## I41/a ZrGeO4(001) on R-3m GaGeTe(0001)
r²SCAN+rVV10 results
ideal work of separation: 0.289 J m-2
shortest interfacial contact distance: 3.35 Å
dipole potential step across the interface: 0.0626 eV